First-principles data

PET-OMat-S (machine-learned potential) run on (110) orthorhombic Co₂PtAl surface (#47), t_film = 8.5 Å finished: E_surf = 1.5 J m-2
PBEsol run on CaHfIrZn (F-43m), (110) surface, 9.4 Å film finished: E_surf = 0.9 J m-2
PBE run on TiTaSi4 (Amm2), (010) surface, 3.6 Å film finished: E_surf = 2.0 J m-2
PBE run on (001) pyrite-type HAlO₂ surface, t_film = 4.8 Å (remark: doubtful: it includes the strain energy of another functional's geometry) finished: E_surf = 0.3 J m-2; vs experiment: HAlO2 (boehmite, Cmcm): mean surface energy 0.5 J/m² (surface enthalpy)
PET-OMAD-S (machine-learned potential) run on rutile GeO2 (P42/mnm), (110) surface, 12.5 Å film finished: E_surf = 1.0 J m-2
PET-OMAD-S (machine-learned potential) run on Ge2N2O (Cmc21), (010) surface, 11.7 Å film finished: E_surf = 1.6 J m-2
PBEsol run on (100) alpha-tungsten trioxide surface (#130), t_film = 5.2 Å finished: E_surf = 0.9 J m-2
r2SCAN run on (101̄0) rhombohedral TiNbRu₄Al₂ surface (#166), t_film = 6.2 Å (remark: doubtful: it includes the strain energy of another functional's geometry) finished: E_surf = 3.0 J m-2
PBEsol run on (001) orthorhombic platinum monogermanide surface, t_film = 6.1 Å finished: E_surf = 1.3 J m-2
PET-OMAD-S (machine-learned potential) run on (112̄0) rhombohedral ReRu surface (#166), t_film = 5.4 Å finished: E_surf = 3.2 J m-2
PET-OMat-S (machine-learned potential) run on (010) orthorhombic PtNiGe₂ surface (#26), t_film = 6.0 Å finished: E_surf = 1.4 J m-2
PBEsol run on (110) tetragonal Ru₂IrNi₂Al₅ surface (#99), t_film = 6.3 Å finished: E_surf = 2.2 J m-2
PBE run on (110) orthorhombic SiCO₄ surface (#20), t_film = 4.5 Å finished: E_surf = 0.4 J m-2
MACE-MPA-0 (machine-learned potential) run on BNbO4 (I41/amd), (110) surface, 6.6 Å film finished: E_surf = 1.3 J m-2
PET-OMat-S (machine-learned potential) run on (101̄0) trigonal K₃BrI₂ surface (#164), t_film = 8.6 Å finished: E_surf = 0.2 J m-2
PBEsol run on AlN (aluminum nitride), (101̄0) face, t_film = 16.2 Å finished: E_surf = 2.3 J m-2
r2SCAN run on (0001) hcp lead surface, t_film = 8.7 Å (remark: doubtful: it includes the strain energy of another functional's geometry) finished: E_surf = 0.4 J m-2; vs experiment: Pb (Fm-3m): mean surface energy 0.56 J/m² (generally measured just below the melting point)
WC run on (101̄0) rhombohedral CaMgS₂ surface (#166), t_film = 6.7 Å (remark: doubtful: it includes the strain energy of another functional's geometry) finished: E_surf = 1.0 J m-2
PBE+D3(BJ) run on (112̄0) trigonal In₂AsSb surface (#156), t_film = 8.9 Å finished: E_surf = 0.5 J m-2
PBEsol run on tetragonal LaCuOTe (lanthanum copper oxytelluride) (#129), (100) face, t_film = 4.1 Å finished: E_surf = 0.6 J m-2
PET-MAD-S 1.6 (machine-learned potential) run on (100) orthorhombic TiTa surface (#65), t_film = 6.5 Å finished: E_surf = 2.3 J m-2
MEAM (force field) run on rock-salt TiC (Fm-3m), (001) surface, 17.2 Å film finished: E_surf = 3.0 J m-2; vs experiment: TiC (Fm-3m): mean surface energy 1.19 J/m² (polycrystal)
SevenNet-l3i5 (machine-learned potential) run on (010) orthorhombic Ba₂Si₃Ge surface (#44), t_film = 7.1 Å finished: E_surf = 0.5 J m-2
PBEsol run on (112̄0) rhombohedral PbCdS₂ surface (#166), t_film = 6.0 Å finished: E_surf = 0.6 J m-2
PET-OMat-S (machine-learned potential) run on (112̄0) trigonal Ag₂CuAl surface (#156), t_film = 7.1 Å finished: E_surf = 1.0 J m-2
r2SCAN run on (112̄0) rhombohedral HfSiC₂ surface (#160), t_film = 8.3 Å finished: E_surf = 1.6 J m-2
PBE run on Au (gold), (111) face, t_film = 7.1 Å (remark: doubtful: it includes the strain energy of another functional's geometry) finished: E_surf = 0.7 J m-2; vs experiment: Au (fcc, Fm-3m): mean surface energy 1.4 J/m² (solid surface tension)
PBE run on γ-MoC (P-6m2), (11-20) surface, 8.8 Å film finished: E_surf = 3.3 J m-2
PBEsol run on TiGeO4 (Cmmm), (010) surface, 13.0 Å film (remark: doubtful: it includes the strain energy of another functional's geometry) finished: E_surf = 1.0 J m-2
PBEsol run on (100) monoclinic Li₃GaAl₂O₆ surface (#12), t_film = 4.3 Å finished: E_surf = 2.0 J m-2
r2SCAN run on (111) vacancy-ordered double perovskite rubidium hexachlorostannate surface (#225), t_film = 11.7 Å finished: E_surf = 0.1 J m-2
MEAM (force field) run on (101̄1) hcp copper surface, t_film = 3.9 Å finished: E_surf = 1.3 J m-2; vs experiment: Cu (Fm-3m): mean surface energy 1.78 J/m²